We ran r2SCAN on SnGe12Si (R3m) (at 8 GPa) and found that its V/N is 21.4 Å^3/atom.